Simulation summary

When Pd3Sn (#194) is calculated with revTPSS, the ΔE_f is -0.58 eV per atom.